Simulation summary

monoclinic Sr4Mg4Ga3Sn in Pm / LAK (remark: doubtful: it includes the strain energy of another functional's geometry) / energy of mixing ΔE_mix (reference states: SrMgSn and SrMgGa, both in space group Pnma): 6.128 meV/atom